| Crystal | Symmetry | System | Theory | Electron affinity (EA) [eV] |
|---|---|---|---|---|
| Cd3SeTe2 | I-4m2 | (100) surface, 9.0 Å film | PBE+D3(BJ) | 4.0 |
| matlockite-type BiOI | - | 2D form, layer number N = 1 | rev-vdW-DF2 | 4.9 |
| Al2AsBi | P3m1, #156 | (11-20)-oriented surface, 10.7 Å thick film | AM05 | 3.6 |
| ZnSnAsP | Cc, #9 | (0 1 0)-oriented surface, 8.1 Å thick film | DFT-r2SCAN | 4.4 |
| ordered Ba0.5Sr0.5FI | - | 2D form | DFT-PBEsol | 2.4 |
| GeS | - | sheet | DFT-HSE06 | 2.9 |
| Cd3Se2Te | Cmc21, #36 | (1 1 0)-oriented surface, 8.7 Å thick film | HSE06@PBE | 3.9 |
| ordered Si0.5Ge0.5 | Amm2, #38 | (0 1 0)-oriented surface, d_slab = 5.9 Å, hydrogen termination | DFT-HSE06 | 3.0 |